amorphous In-Ga-Zn oxide (In:Ga:Zn = 3:1:2), hydroxyl's H at interstitial H (charge -1; with two electrons trapped on metals) / LAK on r²SCAN geometries (remark: such values missed their lab check, which had only other elements; a learned potential made the glass; most sites may ionize in a larger cell; some sites aren't minima in HSE06; some sites include a lasting rearrangement of the glass; most sites are probably less stable than at charge +1) / size of the quadrupole coupling C_Q of ²H (mean over the 3 sites where its O is bonded to 1 In, 1 Ga and 1 Zn) 0.236 MHz / size of the quadrupole coupling C_Q of ²H (mean over the 3 sites where its O is bonded to 1 In and 2 Zn) 0.250 MHz
amorphous In-Zn oxide (In:Zn = 2:1), H on metal at interstitial H (charge -1) / DFT-r2SCAN (remark: such values missed their lab check, which had only other elements; a learned potential made the glass; some sites may ionize in a larger cell; some sites aren't minima in HSE06; some sites include a lasting rearrangement of the glass; most sites probably have a lower form) / size of the quadrupole coupling C_Q of ²H (mean over the 4 sites where it's bonded to 2 Zn) 0.057 MHz
In-Ga-O in the amorphous phase (In:Ga at. ratio 1:2), hydroxyl's H at interstitial H (charge -1; with two electrons trapped on metals) / HSE06 on r²SCAN geometries (remark: such values missed their lab check, which had only other elements; a learned potential made the glass; some sites may ionize in a larger cell; some sites aren't minima in HSE06; most sites include a lasting rearrangement of the glass; most sites are probably less stable than at charge +1) / size of the quadrupole coupling C_Q of ²H (mean over 33 sites) 0.235 MHz / size of the quadrupole coupling C_Q of ²H (lowest of 33 sites) 0.058 MHz / size of the quadrupole coupling C_Q of ²H (highest of 33 sites) 0.295 MHz / scatter (1σ) of the size of the quadrupole coupling C_Q of ²H (over 33 sites) 0.048 MHz / size of the quadrupole coupling C_Q of ²H (mean over the 6 sites where its O is bonded to 2 Ga) 0.208 MHz / size of the quadrupole coupling C_Q of ²H (mean over the 4 sites where its O is bonded to 2 In) 0.250 MHz